Simulation summary

chlorine at the Σ11 (332)[1-10] symmetric tilt boundary of body-centered cubic Mo, one solute per 0.93 nm² of boundary area by r²SCAN (remark: this method missed its lab check) => E_seg at the most favorable segregation site, relative to a substitutional site in bulk Mo (negative if bound) -1.83 eV